Computed values

r2SCAN predicts that YLiOSe (space group P4/nmm, #129) has an atomic volume of 17 A^3/atom.
r2SCAN gives PdRhBaAs2 (space group I-4m2, #119) a bare intraband plasma frequency ħω_p of 4.31 eV, a minimum unscreened ħω_p over polarizations of 2.75 eV, a position of the lowest plasmon resonance of 11.47 eV, a Q_LSP (−ε′/ε″) at 633 nm of 0.10, a total solar absorptance of an opaque surface of 49 % and a daylight transmission at 10 nm thickness of 51 %.
r2SCAN predicts that IrPtMgO6 (space group P-31c, #163) has a B/G of 2.02, a speed of longitudinal sound waves of 5.09 km s⁻¹, a transverse sound velocity of 2.78 km s⁻¹, an average elastic wave velocity vm of 3.10 km s⁻¹, a Debye temperature (ΘD) of 414 K and a glass limit of κ_lat of 1.2 W/(m K).
r²SCAN+rVV10 shifted to the HSE06 gap gives Cs4HTeCl (space group I4mm, #107) a refractive index in the long-wavelength limit of 1.84, a high-frequency dielectric constant ε∞ of 3.38, a n(589 nm) of 1.93, a long-wavelength Δn of 0.012, an optical anisotropy Δn (589 nm) of 0.009 and an Abbe number Vd of 10.
r²SCAN+rVV10 gives CH8N3O3P (space group P21) an E_hull of 74 meV atom⁻¹, an atomisation energy per atom of 4.13 eV/atom and a density ρ of 1.65 g/cc.
r2SCAN predicts that Al3MgY (space group Cmcm, #63) has a lightness (L*) of 83, a redness (a*) of -2, a CIELAB b* of -3 and a chroma C* of 4.
r2SCAN predicts that Ni9MgSb2 (space group P4/mmm, #123) has a ħω_p of 2.02 eV, a Fermi-surface rms average of vF of 2.04 ×10⁵ m/s, a ρ0 × λ of 30.4 ×10⁻¹⁶ Ω m², a minimum unscreened plasma frequency of 1.21 eV, a highest plasma frequency ωp in any direction of 2.32 eV and a figure of merit ρλ along the optimal transport axis of 22.9 ×10⁻¹⁶ Ω m².
r2SCAN predicts that MgRb4F6 (space group R-3c, #167) has a n(Rb 4p) per atom summed over filled states of 6.0, a VBM-referenced center of mass of the occupied Rb 4p partial DOS of -7.25 eV, a n(F 2p) per atom summed over filled states of 5.8 and a VBM-referenced center of mass of the occupied F 2p partial DOS of -0.64 eV.
r²SCAN+rVV10 gives RbScGeBr6 (space group P312) an absolute value of eQV_zz/h at the scandium nucleus of 1.30 MHz, a highest nuclear quadrupole resonance frequency of scandium of 0.279 MHz, a zz component of the Ge electric-field-gradient tensor in its principal axis system of -0.171 ×10²¹ V/m², an electric field gradient asymmetry η at the germanium nucleus of 0.00, an absolute value of eQV_zz/h at the germanium nucleus of 0.812 MHz and a highest nuclear quadrupole resonance frequency of germanium of 0.135 MHz.
r²SCAN shifted to the HSE06 gap gives NpBaLi2F8 (space group C2, #5) an index of refraction at 589 nm for light polarized 10° from the c-axis of 1.51, an index of refraction at 589 nm approximately perpendicular to the bc-plane of 1.52 and an index of refraction for b-polarized light (589 nm) of 1.54.
r2SCAN gives Y7Co4InGe12 (space group P4/m) a minimum Co–Ge interatomic distance of 2.31 Å, a minimum Y–Ge interatomic distance of 2.94 Å and a minimum In–Ge interatomic distance of 2.98 Å.
r²SCAN+U+rVV10 gives MnSO3·3H2O (space group P212121, #19) an average spin moment per Mn atom including induced moments of 5 μ_B.